GaInZnO$_4$ in R3m, Zn vacancy, ordered host, defect in charge state -2 | PBEsol (partly with r2SCAN force constants) + T-matrix (remark: not checked against measurements; the defect's scattering is probably a little low; a charged defect's resonance can depend on the cell's size; the real, disordered material conducts heat much less well; a lower structure may have been missed; this charge state may not be the stable one) | lowest resonance frequency of phonon scattering from scattering phase shifts, sharp and broad resonances alike: 2.4 THz